anti-CdI2-type tantalum hemicarbide, (0001) facet by r²SCAN → specific surface energy 3.13 J m-2